Simulation summary

formula & symmetry & case & theory & result \\
\hline
Ca5Mg & P-6m2, hexagonal & neutral H interstitial, 24 atoms per supercell & DFT-HSE06 & density of states within about 0.4 eV of the Fermi energy 0.843 states/eV per atom \\
Hg2SeTe & Cm & - & DFT-r2SCAN & lattice parameter a 7.815 Å; lattice constant b 13.54 Å; c 29.58 Å \\